First-principles data

Crystal  Symmetry  System  Theory  Remark  Result
CdMg4SSe4  Imm2  -  PBEsol+D3  -  formation energy -1.14 eV atom⁻¹
orthorhombic tellurium  Cmmm, #65  -  PET-MAD-S 1.6 (machine-learned potential)  -  relative energy E_rel (reference: P3221 structure) 54.99 meV/atom
trigonal Ru7Ir3  P3m1, #156  -  DFT-PBE  -  formation energy -0.03 eV atom⁻¹
monoclinic MgAl4HfN6  Cm, #8  -  DFT-PBEsol  -  volumetric mass density 4.781 g/cm3; mean nearest-neighbour distance 1.911 Å; unit-cell parameter a 5.617 Å; lattice constant b 9.752 Å; c-axis length 5.006 Å; conventional unit-cell parameter β 90.06 deg
Al2PBi  P3m1  +2.4% biaxial strain in the (11-20) plane  DFT (r2SCAN)  -  strain energy per atom 11.12 meV/atom; average in-plane stress (tensile positive) 2.875 GPa
orthorhombic Sc2Zr3Al3  Amm2, #38  -  DFT-PBE  -  computed VBM–CBM gap 0.00 eV
BaAl2HfO6  P4/mmm  -  DFT-PBEsol  -  orientationally averaged effective hole mass (harmonic average) 1.996 m_0
antifluorite magnesium stannide  -  -  PET-OMat-S (machine-learned potential)  -  frequency of the lowest Γ-point optical mode (negative values denote imaginary frequencies) 174.4 cm-1
Pb3SSe2  P-3m1  -  DFT-PBE  without LO-TO splitting  highest phonon wavenumber at q = 0 (without LO–TO splitting) 194 cm-1
Bi2BrICl4  -  free-standing 2D crystal  HSE06@PBE  -  computed VBM–CBM gap 3.88 eV
hexagonal Cr2SbTe  P-6m2, #187  +2.4% biaxial strain in the (0001) plane, other dimensions held  AM05  -  computed VBM–CBM gap 0.00 eV
orthorhombic GeSiO4  Cmmm, #65  -  GW (G₀W₀@PBE)  -  computed VBM–CBM gap 5.37 eV